| Crystal | Symmetry | Theory | Mean bond length between the Sc site and its 3 nearest neighbours [Å] |
|---|---|---|---|
| ScB$_{2}$N$_{3}$ | C2/m, #12 | rVV10 | 2.199 |
| ScB$_{5}$N$_{6}$ | Cm, #8 | rev-vdW-DF2 | 2.116 |
| ScB$_{3}$N$_{4}$ | C2/m, #12 | r2SCAN+D3(BJ) | 2.133 |